DFT results

cubic PbSe (100)/tetragonal CaO<sub>2</sub> (001) interface by r2SCAN+rVV10 with HSE06 band edges -> valence band offset of PbSe with respect to CaO<sub>2</sub> 2.16 eV, conduction band offset of PbSe with respect to CaO<sub>2</sub> -2.64 eV
Fm-3m BaF2(110) on Fm-3m CaSe(100) by r2SCAN+rVV10 with HSE06 band edges -> valence band offset of BaF<sub>2</sub> with respect to CaSe -5.76 eV, conduction band offset of BaF<sub>2</sub> with respect to CaSe 0.226 eV